Computed values

When Si self-diffusion along the Σ3 (111)[1-10] symmetric tilt grain boundary in diamond-cubic Si (defect charge state 0) is calculated with HSE (remark: not checked against measurements), the vacancy formation energy of Si is 4.24 eV and the SIA formation energy of Si is 3.73 eV.